At the r2SCAN meta-GGA level, a Zn atom (bonded to 3 O and 1 H; to 4 O without the defect; 1.78 Å from the defect) at interstitial H (charge -1; as H on metal; nearest metals Zn at 1.7 Å, Zn at 1.8 Å, Zn at 3.5 Å, Ga at 3.6 Å and In at 3.7 Å) in InGaZnO4 (amorphous, low density, 5.24 g/cm³) (remark: not checked against measurements; a learned potential made the glass; usually not the lowest form at this charge; includes a lasting rearrangement of the glass; without the cell's charged background, about 0.2 eV higher per unit of positive charge; with the core hole its sign may differ) shows an initial-state ΔBE(Zn 1s) vs. the Zn mean in the defect-free film of 0.05 eV and an initial-state chemical shift of the Zn 1s XPS binding energy from the same atom's defect-free value of -0.12 eV.